Q: What does r2SCAN meta-GGA give for MgCu2SiS4 (P-3m1)?
A: The DOS within ~0.2 eV of EF is 0.400 states/eV per atom.

Task: estimate the DFT (PBE) result for NiCoAs2 (P-3m1) (-1.6% uniaxial strain along [11-20]).
Answer: DOS within ~0.2 eV of EF 0.673 states/eV per atom, average electron speed at the Fermi level 4.338 10⁵ m/s, strain energy 1.354 meV per atom and uniaxial stress (tension positive) -2.014 GPa

Q: What does AM05 give for MoW2HfN4 (P-3m1)?
A: The DOS within ~0.2 eV of EF is 0.351 states/eV per atom.

Q: What does DFT (PBEsol) give for AgInCuSn (Pm) (-1% uniaxial strain along [001])?
A: The DOS within ~0.2 eV of EF is 0.347 states/eV per atom, the strain energy is 0.373 meV per atom and the uniaxial stress (tension positive) is -0.465 GPa.

Task: estimate the DFT (PBEsol) result for Hf3TiAl2C2 (P3m1) (+1.5% biaxial strain in the (10-10) plane).
Answer: DOS within ~0.2 eV of EF 0.320 states/eV per atom, strain energy 6.524 meV per atom and average of the two in-plane principal stresses (tension taken as positive) 4.525 GPa

Task: estimate the WC result for SnGe (F-43m) (remark: doubtful).
Answer: DOS within ~0.2 eV of EF 0.069 states/eV per atom

Task: estimate the GFN1-xTB (tight binding) result for a freestanding sheet of W2NbS3Se3.
Answer: DOS within ~0.2 eV of EF 0.772 states/eV per atom

Q: What does DFT (PBEsol) give for Cd2La (P6/mmm)?
A: The DOS within ~0.2 eV of EF is 0.670 states/eV per atom and the average electron speed at the Fermi level is 5.080 10⁵ m/s.

Task: estimate the RPBE result for Ge2SiC (Pmm2) (+1% uniaxial strain along [010]).
Answer: DOS within ~0.2 eV of EF 0.222 states/eV per atom and average electron speed at the Fermi level 9.106 10⁵ m/s

Task: estimate the r2SCAN meta-GGA result for SnSe (P42/mmc) (on the lattice of PtSe) (remark: doubtful).
Answer: DOS within ~0.2 eV of EF 0.472 states/eV per atom

Q: What does PBE+D3(BJ) give for SnSeTe (P3m1) (remark: doubtful)?
A: The DOS within ~0.2 eV of EF is 0.476 states/eV per atom.

Q: What does r2SCAN meta-GGA give for ZrH2 (I4/mmm) (on the lattice of TiH2)?
A: The DOS within ~0.2 eV of EF is 0.191 states/eV per atom.

Q: What does DFT (PBE) give for NiPd2PtSi4 (Pm) (+3% uniaxial strain along [010], other dimensions held)?
A: The DOS within ~0.2 eV of EF is 0.268 states/eV per atom.

Q: What does DFT (PBE) give for YCa (Pm-3m) (-3% uniaxial strain along [110], other dimensions held)?
A: The DOS within ~0.2 eV of EF is 1.636 states/eV per atom, the average electron speed at the Fermi level is 2.351 10⁵ m/s, the strain energy is 5.673 meV per atom and the uniaxial stress (tension positive) is -1.719 GPa.

Q: What does r2SCAN+D3(BJ) give for Sn6PAs3 (R-3m) (remark: doubtful: the k-mesh, or the interpolation on it, may be too coarse)?
A: The DOS within ~0.2 eV of EF is 0.266 states/eV per atom.

Q: What does DFT-LDA give for TaNbCSi (R3m) (at 5 GPa)?
A: The DOS within ~0.2 eV of EF is 0.658 states/eV per atom and the average electron speed at the Fermi level is 4.938 10⁵ m/s.

Task: estimate the RPBE result for CrMoS6 (Fm-3m).
Answer: DOS within ~0.2 eV of EF 0.885 states/eV per atom, spin polarization near EF 22.31 % and maximum local spin moment 1.356 μB

Task: estimate the DFT (PBEsol) result for a freestanding sheet of NbS2 (on the lattice of MoS2).
Answer: DOS within ~0.2 eV of EF 0.804 states/eV per atom

Q: What does DFT (PBEsol) give for CaIn2Si2 (P4mm) (+1% biaxial strain in the (001) plane) (remark: doubtful)?
A: The DOS within ~0.2 eV of EF is 0.179 states/eV per atom.

Task: estimate the DFT (PBE) result for Nb2TiVSi4 (Pmm2) (+2.4% uniaxial strain along [100]).
Answer: DOS within ~0.2 eV of EF 0.542 states/eV per atom

Task: estimate the DFT-LDA result for GaTi6As (P-6m2) (+1% biaxial strain in the (0001) plane).
Answer: DOS within ~0.2 eV of EF 0.926 states/eV per atom

Task: estimate the r2SCAN meta-GGA result for AlCuAgPt (Pmmm).
Answer: DOS within ~0.2 eV of EF 0.339 states/eV per atom and average electron speed at the Fermi level 7.814 10⁵ m/s

Q: What does revPBE give for Ni2OSe (R-3m)?
A: The DOS within ~0.2 eV of EF is 0.998 states/eV per atom and the average electron speed at the Fermi level is 2.468 10⁵ m/s.

Q: What does DFT (PBE) give for B1 GaAs?
A: The DOS within ~0.2 eV of EF is 0.546 states/eV per atom and the average electron speed at the Fermi level is 9.380 10⁵ m/s.